## In4Al3GaP6As2 (space group Pm)
GFN1-xTB (tight binding) results
mean atomic volume: 24.0 Å³/atom